crystal	symmetry	case	method	remark	result
rocksalt scandium monoselenide	-	-	BEEF-vdW	-	electronic density of states near the Fermi level (within about 0.2 eV) 0.659 states/eV per atom; average electron speed at the Fermi level 6.107 10⁵ m/s
PbCdSe2	P63mc	(10-10) surface, 11.0 Å film	PBEsol	-	surface energy γ 0.18 J m⁻²
(110) tetragonal NiAg8 surface	I4/mmm, #139	12.0 Å thick	HSE06	-	electronic density of states near the Fermi level (within about 0.2 eV) 0.228 states/eV per atom
orthorhombic AuCu2Zn	Pmmm, #47	Ag substituting for Cu (Ag(Cu)), 1-in-16 replacement	r2SCAN	-	unit-cell parameter a 2.767 Å; lattice parameter b 3.629 Å; unit-cell parameter c 5.485 Å; average distance from the dopant site to its 12 nearest neighbors 2.750 Å; relative change in mean atomic volume 1.508 %
AuIn3	Pmmn	-	r2SCAN+D3(BJ)-ATM+SOC	doubtful	electronic density of states near the Fermi level (within about 0.2 eV) 0.411 states/eV per atom
orthorhombic WSeTe	Pmmn, #59	As substituting for Se (As(Se)), 1-in-8 replacement	r2SCAN+rVV10	-	ΔE_sub 1.41 eV
monoclinic Pb4Cd2Te3Se3	C2, #5	-	PET-MAD-S 1.6 (machine-learned potential)	-	highest zone-center phonon frequency of the computed cell 140.1 cm^-1
(010) monoclinic AgInZrTe3 surface	P21/m, #11	10.2 Å thick	r2SCAN	-	electron affinity (EA) 4.72 eV
trigonal Cs2La2SSe3	P3m1, #156	-	PBEsol+D3	-	calculated largest Eg near the Fermi energy 2.150 eV; calculated ε(lowest unoccupied) − ε(highest occupied) 2.150 eV
rhombohedral Sc4Ag2ZnGa	R-3m, #166	-	HSE06	-	electronic density of states near the Fermi level (within about 0.2 eV) 0.500 states/eV per atom
tetragonal CdBe2HgTe4	I-42m, #121	-	WC	doubtful: it includes the strain energy of another functional's geometry	enthalpy of mixing ΔH_mix from the I-42m end members CdHg3Te4 and CdBe3Te4 30.02 meV/atom
(110) tetragonal Ti4AuIn3 surface	P4/mmm, #123	4.2 Å thick	LDA	doubtful: it includes the strain energy of another functional's geometry	surface energy γ 1.73 J m⁻²
tetragonal Ru2CoCu2Al5	P4mm, #99	neutral Co antisite on the Cu site (Co(Cu)) (next to 8 Al, 5 Cu and 1 Ru), 40-atom host supercell, chemical potentials taken from the elemental phases	PBEsol	-	E_form -0.44 eV
trigonal Li2ReBr6	P-31m, #162	ultrathin sheet, 1L	r2SCAN	not the ground state	valence band maximum below the vacuum level 6.81 eV
tetragonal Cu3AsS4	-	Sn substituting for Cu (Sn(Cu)) (site 1 of 2), 1-in-12 replacement	r2SCAN+rVV10	-	electronic density of states near the Fermi level (within about 0.4 eV) 0.370 states/eV per atom
rhombohedral CsHSe	R3m, #160	neutral vacant Se site (Va(Se)), 36-atom host supercell, chemical potentials taken from the elemental phases	SevenNet-0 (machine-learned potential)	-	E_form 2.01 eV